Ba₂Ga₃Si (#191), (112̄0) in-plane biaxial strain of -1% | optPBE-vdW | cell volume per atom: 27.9 Å³ per atom
Cs₂PbF₆ (#164), at a pressure of 4.5 GPa | PBE0 | cell volume per atom: 17.9 Å³ per atom
Cu₂HgPbS₄ (#121), (001) in-plane biaxial strain of +2% | optB86b-vdW | cell volume per atom: 22.6 Å³ per atom
ZrTiN2 (C2/m) | r2SCAN+D3(BJ) | cell volume per atom: 10.8 Å³ per atom